First-principles data

ordered Cd₀.₃₇₅Zn₀.₆₂₅S₀.₇₅Se₀.₂₅ in P3m1, No. 156 was studied in MACE-MPA-0 (machine-learned potential), where its ΔHf equals -0.70 eV atom⁻¹.

Within r²SCAN+D3(BJ)-ATM, ordered Sr₀.₂₅Ca₀.₇₅Te₀.₇₅S₀.₂₅ in Amm2, No. 38 is found to have a ΔHf of -2.07 eV atom⁻¹.